Simulation summary

compound; system; functional; remark; peak position of the electron-impact ionization cross section [eV]
gaseous Si(NsBu2); name: (di-sec-butylamido)silicon; binary-encounter-Bethe (BEB) theory on G0W0 levels//ωB97X-D3(BJ); not checked against measurements; 69